Calculated properties

PET-MAD-S 1.6 (machine-learned potential) gives hexagonal NbLaSi3 (P6_3/mmc) a lowest optical phonon frequency at Γ (imaginary shown as negative) of 89.71 1/cm. DFT (r2SCAN) gives tetragonal ordered SrCu2As0.5Sb1.5 (P-4m2) an electronic density of states near the Fermi level (within about 0.4 eV) of 0.295 states/eV per atom. PBEsol+DMFT predicts that the (110) cubic AlFeRuTi surface (F-43m) (slab thickness = 8.4 Å) has a largest paramagnetic-state d-shell local moment at long times of 1.396 μ_B, a largest instantaneous d-shell moment m_inst of 2.143 μ_B and a quasi-particle mass in units of the bare band mass of 1.937. DFT (r2SCAN) predicts that the (001) orthorhombic MgCaGe surface (Pnma) (slab thickness = 12.4 Å) has an E_surf of 0.90 J/m2. rVV10 predicts that tetragonal Ag2Mo5 (I4/mmm) has an electronic density of states near the Fermi level (within about 0.4 eV) of 0.832 states/eV per atom. DFT (PBEsol) gives the (100) surface of LaCo2SiP (I4mm) (5.9 Å film) an average nearest-neighbor distance of 2.332 Å, a film thickness t from the outermost nuclear positions of 4.323 Å and a shortest interatomic distance of 2.096 Å. DFT (PBEsol) gives tetragonal SnBeRu4Cr2 (P4/mmm) a theoretical density of 10.07 g/cm3, an average nearest-neighbor distance of 2.538 Å, an average bond length from Sn to its 8 closest atoms of 2.648 Å and an average bond length from Be to its 8 closest atoms of 2.502 Å. DFT (PBEsol) predicts that O substituting for S in a sheet of SnS2 (1 in 24) has a ΔE_sub of -1.52 eV. hybrid DFT (HSE06) gives monoclinic VNbO5 (P2_1/m) a shortest interatomic distance of 1.554 Å. DFT (r2SCAN) gives NiNbGe2 (P4/nmm) an electronic density of states near the Fermi level (within about 0.2 eV) of 0.416 states/eV per atom, a degree of spin polarisation around E_F of -30.84 % and a maximum site-projected spin moment of 0.437 μ_B. DFT (PBEsol) predicts that Sc2Co3RhSn2 (Fmmm) has an electronic density of states near the Fermi level (within about 0.4 eV) of 0.595 states/eV per atom, a degree of spin polarisation around E_F of 11.01 %, a Voigt–Reuss–Hill shear modulus of 59.26 GPa, an isotropic Young's modulus in the Voigt–Reuss–Hill (VRH) scheme of 157.4 GPa, a Γ-point frequency of the computational cell's topmost phonon branch of 279.2 1/cm and a maximum site-projected spin moment of 0.602 μ_B. MS0 gives the (010) monoclinic WTiO5 surface (Cm) (slab thickness = 9.4 Å) an ionisation energy of 6.76 eV. hybrid DFT (HSE06) gives the (0001) rhombohedral Ni3Rh2 surface (R-3m) (slab thickness = 10.3 Å) (remark: doubtful: it includes the strain energy of another functional's geometry) an E_surf of 1.48 J/m2. r²SCAN+SOC gives a neutral missing Y atom (next to 7 Pd, 6 Y and 1 Zn) in trigonal ZnPd2Y3 (P-3m1) (36-atom simulation cell, with respect to the elemental phases) a defect formation enthalpy ΔH_f of 1.12 eV. DFT (r2SCAN) gives Si incorporated on the Ga sublattice in tetragonal Ga4Pd3Y (P4/mmm) (1 in every 16 substituted) an electronic density of states near the Fermi level (within about 0.4 eV) of 0.442 states/eV per atom. DFT (r2SCAN) gives a substitutional S dopant (7-fold site) in α-rhombohedral B (8.33% S substitution) a calculated largest spacing between adjacent energy levels near the Fermi level of 0.374 eV and a calculated E_gap (HOMO-LUMO) of 0.000 eV. In the lab, undoped B (phase not stated) shows a band gap of 1.5 eV (approximate). hybrid DFT (HSE06) predicts that a neutral missing Al atom (site 1 of 3) in tetragonal Al5NiRu5Nb (I-4m2) (24-atom simulation cell, with respect to the elemental phases) (remark: doubtful: it includes the strain energy of another functional's geometry) has a defect formation enthalpy ΔH_f of 5.79 eV. r²SCAN+D3(BJ)-ATM gives neutral antisite Te on the I sublattice in monoclinic InTeI (C2/m) (36-atom supercell) a total spin magnetic moment of the cell of 1 μ_B and a maximum site-projected spin moment of 0.497 μ_B. DFT (r2SCAN) gives orthorhombic CoPSe (Pbca) a cell volume per atom of 14.7 Å³ per atom. SevenNet-l3i5 (machine-learned potential) predicts that Si incorporated on the P sublattice (next to 2 Al and 2 B) in monoclinic ordered Ga0.5Al1.5BP3 (C2) (1 in every 18 substituted) has a ΔE_sub of 1.09 eV. DFT (r2SCAN) gives Ba3CaMg4P4H4 (I4mm) a harmonic mean of the directional hole effective masses of 1.489 m0 and an E_mix (ref. BaMgPH and CaMgPH, both P4/nmm) of 8.290 meV atom⁻¹. DFT (r2SCAN) gives V substituting for Ta in Ta2N (P-31m) (1 in 18) a lattice parameter a of 5.272 Å, a cell parameter along the c axis of 4.912 Å, an average bond length at the dopant site (3 nearest neighbors) of 2.092 Å and a volumetric strain based on volume per atom of -1.043 %. DFT (PBEsol) predicts that the (10-10) rhombohedral ScCaSe2 surface (R-3m) (slab thickness = 5.7 Å) has an electronic density of states near the Fermi level (within about 0.2 eV) of 0.865 states/eV per atom. HISS predicts that TiTa2Nb5C4 (P3m1) has an electronic density of states near the Fermi level (within about 0.4 eV) of 0.278 states/eV per atom.